Computed values

dissociative electron attachment to gas-phase Mn(O$_{2}$CH)$_{2}$ forming O$_{2}$CH⁻ and Mn(O$_{2}$CH) by B2GP-PLYP-D3(BJ)//ωB97X-D3(BJ) (remark: not checked against measurements) => thermodynamic energy threshold E$_{thr}$ at 0 K 1.46 eV
gas-phase dissociative ionization e⁻ + Si(OMe)3(OPh) → Si(OMe)3 + OPh⁺ + 2 e⁻ by B2GP-PLYP-D3(BJ)//ωB97X-D3(BJ) (remark: not checked against measurements) => thermodynamic energy threshold E$_{thr}$ at 0 K 13.14 eV
gas-phase dissociative electron attachment e⁻ + ZrEtCl → ZrEt + Cl⁻ by ωB97M-V//ωB97X-D3(BJ) (remark: not checked against measurements; a ground state's spin is unsure) => thermodynamic energy threshold E$_{thr}$ at 0 K 1.68 eV
electron-induced loss of a singly charged fluorine cation from gas-phase CF$_{3}$SH leaving neutral CF$_{2}$SH and 2 free electrons, parent molecule: trifluoromethanethiol by ωB97M-V//ωB97X-D3(BJ) (remark: not checked against measurements) => thermodynamic energy threshold E$_{thr}$ at 0 K 22.65 eV
dissociative electron attachment to gas-phase NbO(NH$_{2}$)$_{3}$ forming NH$_{2}$⁻ and NbO(NH$_{2}$)$_{2}$ by CCSD(T)//ωB97X-D3(BJ) (remark: not checked against measurements; some of this molecule's thresholds have a large triples correction; a structure keeps a stray imaginary mode) => thermodynamic energy threshold E$_{thr}$ at 0 K 3.30 eV
the gas-phase dissociative ionization e⁻ + SiHCl3 → SiCl3 + H⁺ + 2 e⁻ by r2SCAN-D4//ωB97X-D3(BJ) (remark: not checked against measurements) => thermodynamic energy threshold E$_{thr}$ at 0 K 17.28 eV
gas-phase dissociative electron attachment e⁻ + SnMe2(NMe2) → SnMe(NMe2)⁻ + CH3 by B2GP-PLYP-D3(BJ)//ωB97X-D3(BJ) (remark: not checked against measurements) => thermodynamic energy threshold E$_{thr}$ at 0 K 0.73 eV
gas-phase dissociative electron attachment e⁻ + EtCHO → CH3CH2CO⁻ + H, parent molecule: propanal by B2GP-PLYP-D3(BJ)//ωB97X-D3(BJ) (remark: not checked against measurements) => thermodynamic energy threshold E$_{thr}$ at 0 K 3.40 eV
the gas-phase dissociative electron attachment e⁻ + VOCl3 → VCl3 + O⁻ by CCSD(T)//ωB97X-D3(BJ) (remark: not checked against measurements; some of this molecule's thresholds have a large triples correction) => thermodynamic energy threshold E$_{thr}$ at 0 K 4.63 eV
electron-induced heterolytic cleavage Ta(O)H$_{2}$ → Ta(O)H⁺ + H⁻ in the gas phase by B2GP-PLYP-D3(BJ)//ωB97X-D3(BJ) (remark: not checked against measurements; a ground state's spin is unsure) => thermodynamic energy threshold E$_{thr}$ at 0 K 10.35 eV
the gas-phase dissociative electron attachment e⁻ + BCl2(OiPr) → BCl(OiPr)⁻ (as loosely held pieces) + Cl by B2GP-PLYP-D3(BJ)//ωB97X-D3(BJ) (remark: not checked against measurements) => thermodynamic energy threshold E$_{thr}$ at 0 K 3.98 eV
H⁻ formation via the gas-phase ion-pair process CrH + e → H⁻ + Cr⁺ + e by PBE0-D3(BJ)//ωB97X-D3(BJ) (remark: not checked against measurements) => thermodynamic energy threshold E$_{thr}$ at 0 K 8.55 eV
process e⁻ + WF$_{3}$(OH) → WF$_{3}$⁻ + OH (DEA, gas phase) by ωB97M-V//ωB97X-D3(BJ) (remark: not checked against measurements) => thermodynamic energy threshold E$_{thr}$ at 0 K 3.37 eV
the gas-phase dissociative ionization e⁻ + TiF2(NH2) → TiF2 + NH2⁺ + 2 e⁻ by r2SCAN-D4//ωB97X-D3(BJ) (remark: not checked against measurements) => thermodynamic energy threshold E$_{thr}$ at 0 K 15.18 eV
the gas-phase ion-pair formation e⁻ + GaMe3(PMe3) → GaMe2(PMe3)⁺ + CH3⁻ + e⁻ by ωB97M-V//ωB97X-D3(BJ) (remark: not checked against measurements) => thermodynamic energy threshold E$_{thr}$ at 0 K 7.83 eV
gas-phase dissociative ionization e⁻ + HNMe2 → NMe2 + H⁺ + 2 e⁻, parent molecule: dimethylamine by ωB97M-V//ωB97X-D3(BJ) => thermodynamic energy threshold E$_{thr}$ at 0 K 17.37 eV
N–S bond cleavage on electron attachment to gas-phase NS giving S⁻ and neutral N by r2SCAN-D4//ωB97X-D3(BJ) (remark: not checked against measurements) => thermodynamic energy threshold E$_{thr}$ at 0 K 2.69 eV
process RuI(g) + e⁻ → Ru(g) + I⁺(g) + 2e⁻ by ωB97M-V//ωB97X-D3(BJ) (remark: not checked against measurements; includes a large, rough spin-orbit shift; an atom's spin-orbit lowering may be too small) => thermodynamic energy threshold E$_{thr}$ at 0 K 13.04 eV
electron-induced heterolytic cleavage SbOF$_{3}$ → SbF$_{3}$⁺ + O⁻ in the gas phase by B2GP-PLYP-D3(BJ)//ωB97X-D3(BJ) (remark: not checked against measurements) => thermodynamic energy threshold E$_{thr}$ at 0 K 12.50 eV
the gas-phase dissociative electron attachment e⁻ + TaCl5(C2H4) → TaCl4(C2H4) + Cl⁻ by ωB97M-V//ωB97X-D3(BJ) (remark: not checked against measurements) => thermodynamic energy threshold E$_{thr}$ at 0 K -0.19 eV
gas-phase ion-pair formation e⁻ + AsMe2Ph → AsMe2⁺ + Ph⁻ + e⁻ by B2GP-PLYP-D3(BJ)//ωB97X-D3(BJ) (remark: not checked against measurements) => thermodynamic energy threshold E$_{thr}$ at 0 K 10.04 eV
the gas-phase dissociative ionization e⁻ + GeCl2(OMe2) → GeCl(OMe2) + Cl⁺ + 2 e⁻ by r2SCAN-D4//ωB97X-D3(BJ) (remark: not checked against measurements) => thermodynamic energy threshold E$_{thr}$ at 0 K 17.18 eV
gas-phase ion-pair process e⁻ + P(NH$_{2}$)$_{2}$ → P(NH$_{2}$)⁺ + NH$_{2}$⁻ + e⁻ by PBE0-D3(BJ)//ωB97X-D3(BJ) (remark: not checked against measurements) => thermodynamic energy threshold E$_{thr}$ at 0 K 10.31 eV
gas-phase DEA reaction SnF$_{3}$Br + e⁻ → SnF$_{2}$Br⁻ + F by r2SCAN-D4//ωB97X-D3(BJ) (remark: not checked against measurements) => thermodynamic energy threshold E$_{thr}$ at 0 K 0.54 eV